Resistivity at 300 K: theory against experiment

Nb3B2 (P4/mbm). Calculations give 8.96 μΩ cm with phonons alone in r²SCAN, at 300 K, 8.571 μΩ cm with DFT (PBEsol) and 8.8 μΩ cm with DFT (r2SCAN). Experiment gives 45 μΩ cm (300 K).

tetragonal ZrAl3. Calculations give 10 μΩ cm with DFT (r2SCAN). Measurements give 17 μΩ cm (293 K).

Ta4AlC3 (P63/mmc). Calculations give 50 μΩ cm with DFT (r2SCAN) and 56.57 μΩ cm with the Boltzmann equation for a metal (on r²SCAN's electron-phonon coupling, with PBEsol's spin-orbit correction). Experiment gives 35.4 μΩ cm (α, 273 K).

A15 Mo3Ge. Calculations give 15 μΩ cm with DFT (r2SCAN), 15.12 μΩ cm with phonons alone in r²SCAN, at 300 K and 14.97 μΩ cm with DFT (PBEsol). Experiment gives 33.5 μΩ cm.